First-principles data

Within ωB97M-V//ωB97X-D3(BJ), gaseous RuH2Cl2 (name: dichlorodihydridoruthenium) (remark: the singlet is spin-contaminated, so the true gap is probably about twice this) is found to have an E(singlet) − E(triplet) of 0.33 eV.
Within ωB97M-V//ωB97X-D3(BJ), gaseous GeCl⁻ (triplet, anion of: chlorogermylidyne radical) (remark: the singlet is spin-contaminated, so the true gap is probably about twice this) is found to have an E(singlet) − E(triplet) of 0.22 eV.
Within r²SCAN-D4//ωB97X-D3(BJ), gaseous RhF (name: rhodium monofluoride) (remark: the singlet is spin-contaminated, so the true gap may differ much; an electronic state is unsure) is found to have an E(singlet) − E(triplet) of 0.29 eV.
gaseous WF2(OH)⁻ (triplet, anion of: difluoro(hydroxo)tungsten) was studied in r²SCAN-D4//ωB97X-D3(BJ) (remark: the singlet is spin-contaminated, so the true gap is probably about twice this), where its E(singlet) − E(triplet) equals 0.30 eV.
gaseous Ta(NtBu)H2⁻ (triplet, anion of: (tert-butylimido)dihydridotantalum) was studied in ωB97M-V//ωB97X-D3(BJ) (remark: the singlet is spin-contaminated, so the true gap may differ much; a ground state's spin is unsure), where its E(singlet) − E(triplet) equals 0.04 eV.
gaseous WCl4(OH)⁻ (triplet, anion of: tetrachloro(hydroxo)tungsten) was studied in ωB97M-V//ωB97X-D3(BJ) (remark: the singlet is spin-contaminated, so the true gap is probably about twice this), where its E(singlet) − E(triplet) equals 0.34 eV.
Within B2GP-PLYP-D3(BJ)//ωB97X-D3(BJ), gaseous Mo(NtBu)Br2 (name: dibromo(tert-butylimido)molybdenum) (remark: the singlet is spin-contaminated, so the true gap is probably about twice this) is found to have an E(singlet) − E(triplet) of 0.13 eV.
gaseous NbOCl2⁻ (triplet, anion of: dichlorooxoniobium) was studied in ωB97M-V//ωB97X-D3(BJ) (remark: the singlet is spin-contaminated, so the true gap may differ much; a ground state's spin is unsure), where its E(singlet) − E(triplet) equals 0.12 eV.
Within PBE0-D3(BJ)//ωB97X-D3(BJ), gaseous IrClBr3⁻ (triplet, anion of: tribromochloroiridium) (remark: the singlet is spin-contaminated, so the true gap is probably about twice this) is found to have an E(singlet) − E(triplet) of 0.26 eV.
Within PBE0-D3(BJ)//ωB97X-D3(BJ), gaseous VI2⁺ (triplet, cation of: vanadium diiodide) (remark: the singlet is spin-contaminated, so the true gap is probably about twice this) is found to have an E(singlet) − E(triplet) of 0.52 eV.
gaseous VS2⁻ (triplet, anion of: vanadium disulfide) was studied in ωB97M-V//ωB97X-D3(BJ) (remark: the singlet is spin-contaminated, so the true gap is probably about twice this), where its E(singlet) − E(triplet) equals 0.46 eV.
Within PBE0-D3(BJ)//ωB97X-D3(BJ), gaseous Ti(NEtMe)2 (name: bis(ethylmethylamido)titanium) (remark: the singlet is spin-contaminated, so the true gap is probably about twice this) is found to have an E(singlet) − E(triplet) of 0.34 eV.
Within B2GP-PLYP-D3(BJ)//ωB97X-D3(BJ), gaseous MoI4 (name: molybdenum tetraiodide) (remark: the singlet is spin-contaminated, so the true gap is probably about twice this) is found to have an E(singlet) − E(triplet) of 0.30 eV.
Within B2GP-PLYP-D3(BJ)//ωB97X-D3(BJ), gaseous MoCl5(SMe2)⁻ (triplet, anion of: pentachloro(dimethyl sulfide)molybdenum) (remark: the singlet is spin-contaminated, so the true gap is probably about twice this) is found to have an E(singlet) − E(triplet) of 0.36 eV.
Within B2GP-PLYP-D3(BJ)//ωB97X-D3(BJ), gaseous ZrF⁺ (triplet, cation of: zirconium monofluoride) (remark: the singlet is spin-contaminated, so the true gap is probably about twice this) is found to have an E(singlet) − E(triplet) of 0.23 eV.
gaseous VCp2⁺ (triplet, cation of: bis(cyclopentadienyl)vanadium) was studied in ωB97M-V//ωB97X-D3(BJ) (remark: the singlet is spin-contaminated, so the true gap is probably about twice this), where its E(singlet) − E(triplet) equals 0.43 eV.
gaseous NiS (name: nickel monosulfide) was studied in B2GP-PLYP-D3(BJ)//ωB97X-D3(BJ) (remark: the singlet is spin-contaminated, so the true gap is probably about twice this), where its E(singlet) − E(triplet) equals 0.18 eV.
gaseous Ru(NH2)2 (name: diamidoruthenium) was studied in ωB97M-V//ωB97X-D3(BJ) (remark: the singlet is spin-contaminated, so the true gap is probably about twice this; a ground state's spin is unsure), where its E(singlet) − E(triplet) equals 0.22 eV.
gaseous Ru(N2) (name: (dinitrogen)ruthenium) was studied in r²SCAN-D4//ωB97X-D3(BJ) (remark: the singlet is spin-contaminated, so the true gap is probably about twice this), where its E(singlet) − E(triplet) equals 0.38 eV.
gaseous TiCp(NH2)2⁻ (triplet, anion of: diamido(cyclopentadienyl)titanium) was studied in ωB97M-V//ωB97X-D3(BJ) (remark: the singlet is spin-contaminated, so the true gap may differ much), where its E(singlet) − E(triplet) equals 0.17 eV.
gaseous B(CF3)2⁻ (triplet, anion of: bis(trifluoromethyl)boron) was studied in ωB97M-V//ωB97X-D3(BJ) (remark: a ground state's spin is unsure), where its E(singlet) − E(triplet) equals 0.00 eV.
gaseous W(OMe)2 (name: dimethoxotungsten) was studied in ωB97M-V//ωB97X-D3(BJ) (remark: the singlet is spin-contaminated, so the true gap is probably about twice this; a ground state's spin is unsure), where its E(singlet) − E(triplet) equals 0.35 eV.
gaseous NiCp⁺ (triplet, cation of: (cyclopentadienyl)nickel) was studied in r²SCAN-D4//ωB97X-D3(BJ) (remark: the singlet is spin-contaminated, so the true gap is probably about twice this), where its E(singlet) − E(triplet) equals 0.31 eV.
Within ωB97M-V//ωB97X-D3(BJ), gaseous WH5⁺ (triplet, rearranged, cation of: tungsten pentahydride) is found to have an E(singlet) − E(triplet) of 0.18 eV.
Within r²SCAN-D4//ωB97X-D3(BJ), gaseous NiBr⁺ (triplet, cation of: nickel monobromide) (remark: the singlet is spin-contaminated, so the true gap is probably about twice this; a ground state's spin is unsure) is found to have an E(singlet) − E(triplet) of 0.62 eV.
Within ωB97M-V//ωB97X-D3(BJ), gaseous NI2⁻ (triplet, in loosely held pieces, anion of: nitrogen diiodide) is found to have an E(singlet) − E(triplet) of 0.21 eV.
Within B2GP-PLYP-D3(BJ)//ωB97X-D3(BJ), gaseous RuO(OH)2 (name: dihydroxooxoruthenium) (remark: the singlet is spin-contaminated, so the true gap may differ much; a ground state's spin is unsure) is found to have an E(singlet) − E(triplet) of 0.08 eV.
Within r²SCAN-D4//ωB97X-D3(BJ), gaseous IrF(NH2)⁺ (triplet, cation of: amidofluoroiridium) (remark: the singlet is spin-contaminated, so the true gap is probably about twice this) is found to have an E(singlet) − E(triplet) of 0.21 eV.
Within ωB97M-V//ωB97X-D3(BJ), gaseous WCl3Br2⁻ (triplet, anion of: dibromotrichlorotungsten) (remark: the singlet is spin-contaminated, so the true gap is probably about twice this) is found to have an E(singlet) − E(triplet) of 0.41 eV.
gaseous WFCl4⁻ (triplet, anion of: tetrachlorofluorotungsten) was studied in PBE0-D3(BJ)//ωB97X-D3(BJ) (remark: the singlet is spin-contaminated, so the true gap is probably about twice this), where its E(singlet) − E(triplet) equals 0.31 eV.
Within ωB97M-V//ωB97X-D3(BJ), gaseous MoH4 (name: molybdenum tetrahydride) (remark: the singlet is spin-contaminated, so the true gap is probably about twice this) is found to have an E(singlet) − E(triplet) of 0.43 eV.
gaseous W(NtBu)(NMe2)⁻ (triplet, anion of: (tert-butylimido)(dimethylamido)tungsten) was studied in B2GP-PLYP-D3(BJ)//ωB97X-D3(BJ) (remark: the singlet is spin-contaminated, so the true gap is probably about twice this; a ground state's spin is unsure), where its E(singlet) − E(triplet) equals 0.25 eV.